Simulation summary

Calculations on the 151Eu Mössbauer spectrum of barium europium uranium oxide Ba₂EuUO₆ in P2₁/c with r2SCAN meta-GGA yield an isomer shift (IS) at the Eu site relative to EuF₃ of -2.7 mm/s.
Calculations on the 151Eu Mössbauer spectrum of EuH2SiO4 in I-42d with r2SCAN meta-GGA yield an isomer shift (IS) at the Eu site relative to EuF₃ of -14.3 mm/s, a quadrupolar coupling constant at the Eu nucleus of -4.94 mm/s, an electric field gradient (EFG) V_zz at europium nuclei of -3.93 ×10²¹ V/m² and a Eu-site field-gradient asymmetry parameter of 0.00.
With r²SCAN+rVV10, we obtain for the 151Eu Mössbauer spectrum of EuBa₃Br₄F₄ in P4mm an isomer shift (IS) at the Eu site relative to EuF₃ of -15.1 mm/s, a quadrupolar coupling constant at the Eu nucleus of 7.77 mm/s, an electric field gradient (EFG) V_zz at europium nuclei of 6.18 ×10²¹ V/m² and a Eu-site field-gradient asymmetry parameter of 0.00.
With r2SCAN meta-GGA, we obtain for the 151Eu Mössbauer spectrum of Eu2Pt3CuSi4 in P-4m2 an isomer shift (IS) at the Eu site relative to EuF₃ of -7.6 mm/s, a quadrupolar coupling constant at the Eu nucleus of 8.70 mm/s, an electric field gradient (EFG) V_zz at europium nuclei of 6.92 ×10²¹ V/m² and a Eu-site field-gradient asymmetry parameter of 0.66.